We ran CCSD(T)//ωB97X-D3(BJ) on electron-impact ion-pair formation from gas-phase WF₃Cl giving WF₃⁺ and Cl⁻ (remark: not checked against measurements; a ground state's spin is unsure) and found that its thermochemical reaction threshold ΔE(0 K) is 8.81 eV.

We ran HISS on a +2 charged peroxide defect (self-trapped holes) in amorphous indium gallium zinc oxide (In:Ga:Zn = 2:1:3) (on atoms within a few Å of an O site at the top of the valence band, originally bonded to Zn at 1.88 Å, Zn at 1.91 Å, Zn at 1.93 Å, Zn at 1.99 Å, Fermi level at the conduction band minimum, against the perfect film) (remark: a learned potential made the glass; not checked against measurements, and a related check on crystals missed; one site in one model) and found that its formation energy of the defect in the +2 charge state is 3.63 eV.

We ran HISS + transition-state theory with r²SCAN prefactors on interstitial H in amorphous In-Ga-Zn oxide (In:Ga:Zn = 3:1:2) (168-atom sample no. 2) (remark: a learned potential made the glass; the activation energy is too high, to judge by measurements; the highest saddle's energy is only estimated) and found that its effective activation energy of defect diffusion, charge state +1, 100 to 400 °C is 1.44 eV and its log10 of the pre-exponential factor of the diffusion coefficient in cm²/s, q = +1, from 100 to 400 °C is -1.2.

We ran LC-ωPBE-D3(BJ)/SMD//B3LYP-D4 on hydrolysis of Ge(SiH₃)(OH)₂–SiH₃ (a cluster mimicking SiGe) at the Ge–Si bond promoted by HF(aq) (3 further explicit waters, etchant at 1 mol/L, direct path with no adduct) (remark: this method missed its lab check; the change with temperature is unreliable; ωB97M-V's barriers for Ge and SiGe are far above those from measured etch rates) and found that its log10 k (Eyring, per bond, k in s⁻¹, 80 °C, 1 M etchant) is -14.3.

We ran CCSD(T)//ωB97X-D3(BJ) on the electron-induced loss of a singly charged bromine cation from gas-phase CBrI₃ leaving neutral CI₃ and 2 free electrons and found that its thermochemical reaction threshold ΔE(0 K) is 13.81 eV.

We ran HSE06 on Sn on Hf's site in monoclinic HfO2 [P21/c] (charge +1, spin 1/2, about C1 symmetry, nucleus: Hf with 7 O at 2.03 to 2.21 Å, 2.17 Å from the atom with the most spin) (remark: the isotropic part lacks core polarization) and found that its isotropic component of the ¹⁷⁷Hf hyperfine tensor is -16.6 MHz and its ¹⁷⁷Hf dipolar HFC A_dip (A∥ = A_iso + 2A_dip) is -0.69 MHz.

We ran HSE06-D3(BJ)//r²SCAN+rVV10 on the reaction RuO3(OH)* + H2 → (RuO3(OH)·H2)* (with its H-H bond parted) on AlN(0001), with NH2 on three in four of the top Al atoms and NH3 on the rest, carrying the product of N-H* + RuO4 → N-RuO3(OH)* (1.00 nm² cell) (remark: not checked against measurements; a higher saddle may lie on the way; the polar slab has an unscreened field; the reference surface relaxed to a lower form; the surface rearranged as it relaxed) and found that its ΔETS (vs. separated reactants) is 0.33 eV and its maximum barrier from a local minimum on the reaction path is 0.42 eV.

We ran rev-vdW-DF2 on (CH₃)₃CN on Si-terminated Mo₅Si₃(110) and found that its minimum adsorbate–surface N–Si distance is 1.85 Å, its minimum adsorbate–surface N–Mo distance is 2.15 Å, its carbon–carbon bond length in the adsorbate is 1.53 Å and its r(C–N) within the adsorbate is 1.52 Å.

We ran scalar-relativistic MP2 on an isolated neutral K–Co atom pair (lowest electronic state found, head-on collision, by centre-of-mass energy) (remark: not checked against measurements) and found that its minimum interatomic separation R_min in a collision at 1 eV is 1.811 Å, its minimum interatomic separation R_min in a collision at 100 eV is 0.894 Å, its minimum interatomic separation R_min in a collision at 300 eV is 0.692 Å, its minimum interatomic separation R_min in a collision at 1000 eV is 0.497 Å and its minimum interatomic separation R_min in a collision at 3000 eV is 0.3317 Å.

When B1-phase AlN with Sr occupying 4.17% and Sn occupying 4.17% of cation sites (stress-free, one quasi-random Al44Sr2Sn2N48 cell) is calculated with r²SCAN+rVV10, the effective coordination number of nitrogen is 5.7 and the average first-shell bond length of N is 2.043 Å.

We ran LAK on r²SCAN geometries on a Ga atom (bonded to 5 O at 1.88 to 2.06 Å) in Ga₂O₃ in the amorphous phase (defect-free, quenched sample 4) (remark: such values missed their lab check; a learned potential made the glass) and found that its C_Q(⁷¹Ga) is 17.2 MHz.

When a surface Si atom (bonded to 4 Ni, and to O of the adsorbate; 0.1 Å above the adsorbate-free surface's top heavy atom) beside reacted NO (split into N (on Ni and Si) and O (on Si)) on bare NiSi (010) substrate (Pnma axes, b < a, c) (coverage 0.89 per nm²) is calculated with PBEsol ΔSCF on r²SCAN+rVV10 geometries (remark: its lab check passed, but had no case like this; the thin slab distorts; the surface is metastable, as it has a lower form; other products may be lower), the Si 2p3/2 binding energy (referenced to the Fermi level, calibrated to one measured line) is 99.97 eV and the binding energy offset of the silicon 2p3/2 photoemission peak from the substrate's own peak is 0.20 eV.